Calculated properties

| Crystal | Symmetry | Case | Functional | Remark | Formation energy [eV] |
|---|---|---|---|---|---|
| ordered CdS0.25Se0.25Te0.5 | R3m | neutral Cd self-interstitial (Cd_{i}), 32 atoms per supercell, pure elements as reference | DFT-PBE | doubtful: it includes the strain energy of another functional's geometry | 2.18 |
| ordered Cd0.25Hg0.25Zn0.5S | P3m1 | neutral Hg monovacancy (VHg), 32 atoms per supercell, pure elements as reference | DFT-r2SCAN | doubtful: it includes the strain energy of another functional's geometry | 2.27 |
| Sb2SeTe2 | P1 | neutral Te monovacancy (VTe) (site 1 of 4), 30 atoms per supercell, pure elements as reference | PET-OMAD-S+D3(BJ) (machine-learned potential) | - | 1.56 |
| SnGeSiN4 | Pm | neutral N vacancy (site 4 of 8), 28-atom cell, from the pure elements | DFT (LDA) | doubtful: it includes the strain energy of another functional's geometry | 5.58 |
| Sc4YN5 | Immm | neutral N monovacancy (VN) (site 2 of 3), 30 atoms per supercell, pure elements as reference | optB88-vdW | doubtful: it includes the strain energy of another functional's geometry | 3.98 |
| Ge2Si | Pm | neutral Si monovacancy (VSi) (site 4 of 4), in the silicon-rich limit, using a cell of 24 atoms | vdW-DF-cx | doubtful: it includes the strain energy of another functional's geometry | 2.11 |
| AlSc5N6 | P2/m | neutral N monovacancy (VN) (site 3 of 4), 24 atoms per supercell, pure elements as reference | MACE-MPA-0 (machine-learned potential) | - | 3.41 |
| MgZn3O4 | P3m1 | neutral O vacancy (site 2 of 4), 32-atom cell, from the pure elements | MACE-MPA-0 (machine-learned potential) | - | 4.91 |
| CrF3 | R-3c | neutral H interstitial, 32-atom cell, Cr-rich | DFT-PBEsol | - | 1.12 |
| IrCo2 | Immm | neutral Co vacancy, under +4.5% of biaxial strain in the (010) plane, 24-atom cell, Co-rich | DFT-r2SCAN | doubtful: it includes the strain energy of another functional's geometry | 1.41 |
| Ni4AuCuSn2 | R-3m | neutral Cu-on-Au antisite, 32-atom cell, from the pure elements | DFT-PBEsol | - | -0.01 |
| VNbO5 | Cc | neutral O monovacancy (v_{O}) (site 4 of 5), 28 atoms per supercell, pure elements as reference | DFT-PBE | - | 4.13 |
| γ-CuI | F-43m | neutral Cu-on-I antisite, 32-atom cell, Cu-rich | AM05 | doubtful: it includes the strain energy of another functional's geometry | 3.46 |
| Al3In3P5As | P3m1 | neutral Al monovacancy (VAl) (site 2 of 3), 36 atoms per supercell, pure elements as reference | DFT-PBEsol | - | 4.73 |
| carborundum | I-4m2 | neutral Si monovacancy (VSi), (001) biaxial strain ε = +1%, 32-atom cell, Si-rich limit | DFT-PBE | - | 7.59 |
| In6SbAs4P | Cm | neutral Sb interstitial, 36-atom cell, from the pure elements | DFT-PBE | doubtful: it includes the strain energy of another functional's geometry | 3.15 |